* ordered Ta0.25Nb0.75N in #5, +0.75% shear deformation between [100] and [001]: DFT (PBEsol) energy relative to the unstrained structure 0.545 meV atom⁻¹, shear stress component 2.207 GPa
* γ-germanium(IV) nitride in #227, ε_biax = -1.5% in the (001) plane: r2SCAN meta-GGA energy relative to the unstrained structure 6.273 meV atom⁻¹, mean biaxial stress (tension positive) -6.938 GPa
* MgHgSe2 in R3m, +1.6% biaxial strain in the (0001) plane, other dimensions held: DFT (PBE) energy relative to the unstrained structure 4.647 meV atom⁻¹, mean biaxial stress (tension positive) 1.573 GPa
* tungsten disulphide, sheet, uniaxial strain of +4.5% parallel to the shortest primitive vector: WC energy relative to the unstrained structure 22.92 meV atom⁻¹, σ2D (uniaxial, tensile positive) 5.447 N/m
* AlInO3 in #155, ε_biax = -4.5% in the (0001) plane: PET-MAD-S 1.6 (machine-learned potential) energy relative to the unstrained structure 64.29 meV atom⁻¹, mean biaxial stress (tension positive) -22.53 GPa
* ordered Cd0.5Hg0.5S in #156, ε_biax = +1.5% in the (0001) plane: DFT (PBEsol) energy relative to the unstrained structure 3.128 meV atom⁻¹, mean biaxial stress (tension positive) 1.420 GPa
* AuCuSn2 in #156, uniaxial strain ε = -1% along [0001]: DFT (PBEsol) (remark: doubtful) energy relative to the unstrained structure 1.046 meV atom⁻¹, axial stress under uniaxial loading (tensile positive) -1.576 GPa
* Hf2S8SnTi in #8, ε_biax = -1.5% in the (100) plane: MACE-MPA-0+D3(BJ) (machine-learned potential) energy relative to the unstrained structure 5.195 meV atom⁻¹, mean biaxial stress (tension positive) -2.691 GPa